DFT results

Al1 La1 Pd1 [P-6m2, #187] by AM05 -> average DOS within approximately ±0.2 eV of the Fermi level 0.881 states/eV per atom, mean Fermi speed 4.100 10⁵ m/s
Ti7Bi [I4/mmm] by GGA-PBEsol -> average DOS within approximately ±0.2 eV of the Fermi level 1.355 states/eV per atom
Cu1 Mn1 Zn6 [P4/mmm, #123], ε_biax = +3% in the (001) plane, all other strains zero by r²SCAN -> average DOS within approximately ±0.2 eV of the Fermi level 0.253 states/eV per atom, spin polarisation near the Fermi level -19.53 %, maximum local spin moment 3.847 μB
Al3 Bi3 Pd1 [I4mm, #107] by DFT-LDA (remark: doubtful) -> average DOS within approximately ±0.2 eV of the Fermi level 0.525 states/eV per atom
Ge2 Hf1 Ta1 W2 [P4mm, #99] by HSE -> average DOS within approximately ±0.2 eV of the Fermi level 0.498 states/eV per atom
Ta3CaN [Cmcm] by r²SCAN+SOC -> average DOS within approximately ±0.2 eV of the Fermi level 0.523 states/eV per atom
B2 Ti1 V1 [Amm2, #38] by TM -> average DOS within approximately ±0.2 eV of the Fermi level 0.462 states/eV per atom, mean Fermi speed 3.734 10⁵ m/s
Ba2IrO4 [I4/mmm] by r²SCAN+SOC -> average DOS within approximately ±0.2 eV of the Fermi level 0.434 states/eV per atom
Al1 In1 Ta1 Zr1 [P4mm, #99] by DFT-LDA (remark: doubtful) -> average DOS within approximately ±0.2 eV of the Fermi level 0.568 states/eV per atom, mean Fermi speed 3.873 10⁵ m/s
Zr2PdSi2 [Immm], +3% uniaxial strain along [010] by r²SCAN -> average DOS within approximately ±0.2 eV of the Fermi level 0.563 states/eV per atom, strain energy per atom 9.565 meV per atom, uniaxial stress (tension positive) 5.936 GPa
H1 O1 Sm1 [R-3m, #166] by GGA-PBEsol -> average DOS within approximately ±0.2 eV of the Fermi level 2.402 states/eV per atom, spin polarisation near the Fermi level 100 %, maximum local spin moment 5.025 μB
Al2 Ga6 Y1 [P6/mmm, #191] by r²SCAN (remark: doubtful: the k-mesh, or the interpolation on it, may be too coarse) -> average DOS within approximately ±0.2 eV of the Fermi level 0.320 states/eV per atom